Calculated properties

hydroxylated α-cristobalite SiO2(101) (single silanols, 4.9 OH/nm²), band of the Al-O stretch of OH bonded to Al and Hf (mixed with the Hf-O stretch of OH bonded to Al and Hf; Hf-O stretch of OH bonded to Hf and Si; one mode per cell) at the reacting site after the step Hf-O-H* + AlMe3 → Hf-O-AlMe2* + CH4 (earlier: HfCl4 binds at O-H and loses Cl as HCl, then H2O replaces the grafted group's Cl with OH, releasing HCl (three times)), supercell cross-section 1.6 nm² by PBEsol (remark: the product may have lower forms) -> mean length of the bonds involved in the stretch 1.913 angstrom
bare rhodium (111) substrate, band of the Ti-Cl stretch of Cl bonded to Ti (one mode per cell) at the reacting site before the step TiCl3* → TiCl2* + Cl* (earlier: TiCl4 dissociates at its bond to Cl), supercell cross-section 1.0 nm² by rev-vdW-DF2 -> mean length of the bonds involved in the stretch 2.216 angstrom
Si(100)-(2×1), with one NH2 and one H on each dimer, and every NH2 on the same side of the row, band of the N-C stretch of CH2 bonded to C and N (mixed with the N-C stretch of CH3 bonded to N; the higher in wavenumber of 2 such; 3 modes per cell) at the reacting site after the step N-H* + Hf(NEtMe)4 → N-Hf(NEtMe)3* + HNEtMe, 1.2 nm² cell by r2SCAN+rVV10 (remark: the product may have lower forms) -> mean length of the bonds involved in the stretch 1.453 angstrom, Cartesian interatomic force constant along the bond 18.6 eV/Å², weight of the assigned motion in the band 44 %
bare molybdenum (110) substrate, band of the N-N stretch of NH2 bonded to Mo and N (mixed with the skeletal bend at Mo bonded to 10 Mo and N; one mode per cell) at the reacting site after the step N2H4 → NHNH2* + H* (N2H4 dissociates at a bond to H), supercell cross-section 1.1 nm² by rev-vdW-DF2 (remark: the product may have lower forms) -> mean length of the bonds involved in the stretch 1.458 angstrom
amorphous HfO2 with 6.7 OH per nm², band of the Si-O stretch of O bonded to Hf and Si (one mode per cell) at the reacting site after the step O-H* + SiMe3(NMe2) → O-SiMe3* + HNMe2, 1.2 nm² cell by rev-vdW-DF2 (remark: one small patch, and a learned potential made the glass; the product may have lower forms) -> mean length of the bonds involved in the stretch 1.650 angstrom
clean p(2×2)-reconstructed Ge(100) surface with asymmetric dimers, band of the antisymmetric C-H stretch of CH2 bonded to C and N (the higher in wavenumber of 2 such; 2 modes per cell) at the reacting site after the step Hf(NEtMe)4 → Hf(NEtMe)3* + NEtMe*, supercell cross-section 1.3 nm² by rev-vdW-DF2 (remark: the product may have lower forms) -> mean length of the bonds involved in the stretch 1.107 angstrom
OH-terminated amorphous InGaZnO4 (6.9 OH nm⁻²), band of the O-H stretch of hydrogen-bonded OH bonded to Ga and In (one mode per cell) at the reacting site after the step O-ZrCl3* + H2O → O-ZrCl2(OH)* + HCl (earlier: ZrCl4 binds at O-H and loses Cl as HCl), supercell cross-section 1.2 nm² by r2SCAN+rVV10 (remark: one small patch, and a learned potential made the glass; other bonds also changed, which the equation doesn't show; the product may have lower forms) -> mean length of the bonds involved in the stretch 0.986 angstrom, Cartesian interatomic force constant along the bond 38.5 eV/Å², H···O hydrogen-bond length 1.76 angstrom
hydroxylated α-Al2O3(0001) (15.3 bridging OH/nm²), band of the O-H stretch of hydrogen-bonded OH bonded to two Al (the lower in wavenumber of 2 such; one mode per cell) at the reacting site after the step O-H* + O-HfCl3* → (O)2HfCl2* + HCl (earlier: HfCl4 binds at O-H and loses Cl as HCl), supercell cross-section 1.4 nm² by PBEsol (remark: the product may have lower forms) -> mean length of the bonds involved in the stretch 0.986 angstrom
β-Si3N4(0001) with 6.0 NH2 and 6.0 NH per nm², band of the N-H stretch of NH bonded to two Si (one mode per cell) at the reacting site after the step N-H* + HfI4 → N-HfI3* + HI, 1.5 nm² cell by rev-vdW-DF2 (remark: the product may have lower forms) -> mean length of the bonds involved in the stretch 1.023 angstrom
bare Ru(0001), band of the C-H stretch of CH3 bonded to N (the 2nd highest in wavenumber of 7 such; 2 modes per cell) at the reacting site after the step Ta(NMe2)5 → Ta(NMe2)4* + NMe2*, 1.0 nm² cell by PBEsol (remark: another conformer than in r2SCAN+rVV10; the product may have lower forms) -> mean length of the bonds involved in the stretch 1.101 angstrom
bare silver (111) substrate, band of the antisymmetric N-C stretch of CH3 bonded to N (mixed with the rock of CH3 bonded to N; one mode per cell) at the reacting site after the step SiMe3(NMe2) → SiMe3* + NMe2*, supercell cross-section 1.2 nm² by rev-vdW-DF2 (remark: the product may have lower forms) -> mean length of the bonds involved in the stretch 1.461 angstrom
bare copper (111) substrate, band of the C-H stretch of CH3 bonded to N (mixed with the symmetric C-H stretch of CH3 bonded to Si; 2 modes per cell) at the reacting site after the step SiMe3(NMe2) → SiMe3* + NMe2*, supercell cross-section 0.9 nm² by r2SCAN+rVV10 (remark: the product may have lower forms) -> mean length of the bonds involved in the stretch 1.101 angstrom, Cartesian interatomic force constant along the bond 27.4 eV/Å²
hydroxylated hexagonal La2O3(0001) at a coverage of 10.0 OH per nm², band of the O-H stretch of OH bonded to three La (3 modes per cell) at the reacting site before the step O-H* + HfCl4 → O-HfCl3* + HCl, supercell cross-section 1.2 nm² by r2SCAN+rVV10 (remark: one of several forms of this termination) -> mean length of the bonds involved in the stretch 0.961 angstrom, Cartesian interatomic force constant along the bond 50.3 eV/Å²
bare AlN(10-10), band of the antisymmetric Al-N stretch of N bonded to three Al and Hf (mixed with the Hf-N stretch of N bonded to three Al and Hf; the highest in wavenumber of 3 such; one mode per cell) at the reacting site after the step Hf(NMe2)4 → Hf(NMe2)3* + NMe2*, 0.9 nm² cell by PBEsol (remark: the product may have lower forms) -> mean length of the bonds involved in the stretch 1.888 angstrom